CuAlSeTe (space group No. 24), point defect V(Te)⁰, relative to the pure elements, supercell of 32 atoms | PET-OMat-S (machine-learned potential) | formation enthalpy: 2.64 eV
Pd3NiGa4 (space group No. 146), point defect Au(Ni), site fraction 1/4 | HSE06 | average DOS within approximately ±0.4 eV of the Fermi level: 0.209 states/eV per atom
AcOH (space group No. 166), point defect N(O), site fraction 1/8 | TM (remark: doubtful: differences from other cells or methods may come from unequal k-meshes, smearings or other settings) | maximum site-projected spin moment: 0.476 μ_B
Sc5SiSe4, film, in (100) orientation,, film thickness ~9 Å, {310}-oriented with respect to the parent cubic axes, Te in place of the outermost Se | r2SCAN | E_vac − E_F: 3.40 eV
Mg2CuAs2O8 (space group P-1), neutral He interstitial, 26-atom cell, from the pure elements | PBEsol | formation enthalpy: 0.70 eV
Pb3CdSn2Te6 (space group No. 6), point defect V(Sn)⁰ (site 2 of 2), relative to the pure elements, supercell of 24 atoms | optB88-vdW (remark: doubtful: it includes the strain energy of another functional's geometry) | formation enthalpy: 1.19 eV
YFeGe (space group I4/mmm), Pb substituting for Ge, 1 in 10 | LDA (remark: doubtful: it includes the strain energy of another functional's geometry) | substitution energy: 1.68 eV
L1₂-ordered Pt3Ag, point defect Pb(Ag), 25% Pb doping | LDA+SOC | average DOS within approximately ±0.4 eV of the Fermi level: 0.930 states/eV per atom